Computed values

compound; case; theory; remark; result
Si0.5Ge0.5(100)-2×1 with one H saturating the dangling bond of each dimer atom; etch step (*GeH)(*Si)2SiH + Cl2(g) → (*Si)2SiHCl + *GeHCl (Cl2 breaking the Si-Ge dimer bond), at the Si that starts bonded to H at 1.49, Si at 2.35, Si at 2.36 and Ge at 2.46 Å, whose 2.46 Å bond breaks, 1.22 nm² cell; r2SCAN+rVV10; one random arrangement of the alloy; "change in the cell's outward dipole (at the transition state, from the surface before the step) -0.57 e Å; Hirshfeld charge of the reacting Ge atom (at the transition state) 0.10 e; Hirshfeld charge of the reacting Si atom (at the transition state) 0.10 e"
α-cristobalite SiO2(101) slab terminated by 4.9 single Si–OH groups per nm² of surface; "etch step (*O)3SiF + H2O(g) → (*O)2SiF(OH) + *OH (H2O breaking the Si-O back bond; biaxially strained by -4%), 1.50 nm² cell"; r2SCAN+rVV10; -; change in the cell's outward dipole (with the products adsorbed, from the surface before the step) -0.21 e Å
H-terminated Si(100)-(2×1) with one H per dimer atom; reaction Si-H* + AlMe2Cl → Si-Me* + AlHMeCl (ligand's swap with surface hydrogen), 1.18 nm² cell; r2SCAN+rVV10; -; "change in the cell's outward dipole (at the transition state, from the surface before the step) 0.03 e Å; Hirshfeld charge of the reacting Si atom (at the transition state) 0.13 e; Hirshfeld charge of the reacting H atom (at the transition state) -0.10 e; Hirshfeld charge of the reacting Al atom (at the transition state) 0.38 e; Hirshfeld charge of the reacting C atom (at the transition state) -0.21 e; change in the cell's outward dipole (after the step, with any gaseous product gone, from the surface before the step) 0.11 e Å"